GGA-PBEsol run on Mg2Ru2Sn, (100) film, about 10 Å thick (on the ordered crystal's own axes), with Zn for the outermost Mg finished: density of electronic states g(E) within roughly 0.2 eV on either side of the Fermi level = 0.892 states/eV per atom, spin polarization near the Fermi level = -8.88 %, highest spin magnetic moment among all atomic sites = 0.308 μB
HSE run on NiIrBaAs₂ [I4̄m2], (100) face, film thickness 8.0 Å finished: density of electronic states g(E) within roughly 0.2 eV on either side of the Fermi level = 0.410 states/eV per atom
SCAN+rVV10 run on Fe [P6/mmm], (101̄0) face, film thickness 4.5 Å finished: density of electronic states g(E) within roughly 0.2 eV on either side of the Fermi level = 0.664 states/eV per atom, spin polarization near the Fermi level = -51.08 %, highest spin magnetic moment among all atomic sites = 2.998 μB
SCAN+rVV10 run on W₂Ti₂C₃ [C2/m], (010) face, film thickness 7.6 Å finished: density of electronic states g(E) within roughly 0.2 eV on either side of the Fermi level = 0.567 states/eV per atom
TASK run on In₈ZnAg₃ [Pm3̄m], (111) face, film thickness 3.8 Å (remark: doubtful) finished: density of electronic states g(E) within roughly 0.2 eV on either side of the Fermi level = 0.186 states/eV per atom
GGA-PBEsol run on LaCaBa [P4/nmm], (100) face, film thickness 9.8 Å finished: density of electronic states g(E) within roughly 0.2 eV on either side of the Fermi level = 1.716 states/eV per atom
r²SCAN run on Sn₄MoS₁₀ [C2/m], nanosheet, 1 monolayer finished: density of electronic states g(E) within roughly 0.2 eV on either side of the Fermi level = 0.160 states/eV per atom, spin polarization near the Fermi level = 99.83 %, highest spin magnetic moment among all atomic sites = 1.458 μB
rev-vdW-DF2 run on MoV₃ [Cmcm], (110) face, film thickness 9.8 Å finished: density of electronic states g(E) within roughly 0.2 eV on either side of the Fermi level = 1.362 states/eV per atom
HSE run on Zr₆GeSb₂ [P6̄2m] finished: density of electronic states g(E) within roughly 0.2 eV on either side of the Fermi level = 0.270 states/eV per atom
GGA-PBEsol run on Ga₄Cu₂YCa [Amm2], (110) face, film thickness 5.3 Å (remark: doubtful) finished: density of electronic states g(E) within roughly 0.2 eV on either side of the Fermi level = 0.603 states/eV per atom
DFT-LDA run on MnPt7Si2 [I4/mmm] (remark: not the ground state) finished: density of electronic states g(E) within roughly 0.2 eV on either side of the Fermi level = 0.438 states/eV per atom, spin polarization near the Fermi level = 9.60 %, highest spin magnetic moment among all atomic sites = 3.871 μB
r²SCAN run on Cu₃Co [P6̄m2], (112̄0) face, film thickness 5.0 Å finished: density of electronic states g(E) within roughly 0.2 eV on either side of the Fermi level = 0.425 states/eV per atom, spin polarization near the Fermi level = -2.14 %, highest spin magnetic moment among all atomic sites = 2.062 μB
r²SCAN run on Fe₂Ge [I4/mmm] finished: density of electronic states g(E) within roughly 0.2 eV on either side of the Fermi level = 0.566 states/eV per atom, ⟨v_F⟩ = 4.880 10⁵ m/s, spin polarization near the Fermi level = -49.51 %, highest spin magnetic moment among all atomic sites = 2.749 μB
r²SCAN+SOC run on Al₃Y₂Si₂ [C2/m], (001) face, film thickness 12.9 Å finished: density of electronic states g(E) within roughly 0.2 eV on either side of the Fermi level = 0.379 states/eV per atom
GGA-PBEsol run on IrCr [P4/mmm], (101) face, film thickness 6.4 Å (remark: doubtful) finished: density of electronic states g(E) within roughly 0.2 eV on either side of the Fermi level = 1.195 states/eV per atom, spin polarization near the Fermi level = -1.07 %, highest spin magnetic moment among all atomic sites = 1.482 μB
r²SCAN run on La4SnSe3 [I4/mmm], (100) surface, 9.2 Å film (remark: doubtful) finished: density of electronic states g(E) within roughly 0.2 eV on either side of the Fermi level = 0.353 states/eV per atom
HISS run on AuRh₂Zr₂ [P4/mbm], (100) face, film thickness 11.0 Å (remark: doubtful: the cells may differ in a second way, such as a distortion that only some of them made, so their differences needn't come from the stated change) finished: density of electronic states g(E) within roughly 0.2 eV on either side of the Fermi level = 0.384 states/eV per atom
DFT-LDA run on IrTe5 [C2/m], (010) surface, 8.1 Å film finished: density of electronic states g(E) within roughly 0.2 eV on either side of the Fermi level = 0.635 states/eV per atom
HSE run on AuNiMn₄N₂ [P6̄m2] finished: density of electronic states g(E) within roughly 0.2 eV on either side of the Fermi level = 0.397 states/eV per atom, spin polarization near the Fermi level = -17.88 %, highest spin magnetic moment among all atomic sites = 3.095 μB
GGA-PBEsol run on TiSi [Cmmm], (100) face, film thickness 16.2 Å (remark: doubtful) finished: density of electronic states g(E) within roughly 0.2 eV on either side of the Fermi level = 0.581 states/eV per atom
HSE run on PtSbSe [Pmn2₁], (100) face, film thickness 10.2 Å finished: density of electronic states g(E) within roughly 0.2 eV on either side of the Fermi level = 0.348 states/eV per atom
DFT-LDA run on Y2SiSe [R-3m], (11-20) surface, 6.1 Å film finished: density of electronic states g(E) within roughly 0.2 eV on either side of the Fermi level = 0.867 states/eV per atom
N12 run on Ni₂CoMn [I4/mmm], (100) face, film thickness 6.9 Å finished: density of electronic states g(E) within roughly 0.2 eV on either side of the Fermi level = 1.436 states/eV per atom, spin polarization near the Fermi level = -15.44 %, highest spin magnetic moment among all atomic sites = 3.584 μB
GGA-PBEsol run on Sc₄NS [C2/m], (010) face, film thickness 10.0 Å finished: density of electronic states g(E) within roughly 0.2 eV on either side of the Fermi level = 0.991 states/eV per atom
r²SCAN run on MoNiAs [P-62m] finished: density of electronic states g(E) within roughly 0.2 eV on either side of the Fermi level = 0.778 states/eV per atom
GGA-PBEsol run on Ni₂Pd₄Ge₂Si [Amm2], (010) face, film thickness 5.4 Å finished: density of electronic states g(E) within roughly 0.2 eV on either side of the Fermi level = 0.469 states/eV per atom
HSE run on Zn₂AuLa₃, thin film exposing the (110) face, roughly 8 angstroms thick finished: density of electronic states g(E) within roughly 0.2 eV on either side of the Fermi level = 0.840 states/eV per atom
DFT-LDA run on Ni₂HfTe₃ [C2/m], (001) face, film thickness 14.2 Å finished: density of electronic states g(E) within roughly 0.2 eV on either side of the Fermi level = 0.922 states/eV per atom
DFT-LDA run on W₂Sc₂C₃ [C2/m], (001) face, film thickness 10.3 Å finished: density of electronic states g(E) within roughly 0.2 eV on either side of the Fermi level = 0.664 states/eV per atom
SOGGA run on Ga₄Ir₂Sc₃ [C2/m] finished: density of electronic states g(E) within roughly 0.2 eV on either side of the Fermi level = 0.500 states/eV per atom
GGA-PBEsol run on Ga₂NiRh₃ [P4/mmm] finished: density of electronic states g(E) within roughly 0.2 eV on either side of the Fermi level = 0.771 states/eV per atom, spin polarization near the Fermi level = -53.41 %, VRH shear modulus G = 78.16 GPa, E_VRH = 210.0 GPa, elastic stiffness constant C11 = 279.1 GPa, elastic stiffness constant C12 = 199.9 GPa
r²SCAN run on Ga₂Cu₂ZrY [P6̄m2], (112̄0) face, film thickness 8.5 Å finished: density of electronic states g(E) within roughly 0.2 eV on either side of the Fermi level = 0.893 states/eV per atom